Calculated properties

When S on the O site paired with Sn on the Hf site in m-HfO2 is calculated with DFT-r2SCAN (remark: a level of S_O–Sn_Hf may be missing), the metastable transition level ε(−/2−) measured from the VBM is 3.58 eV.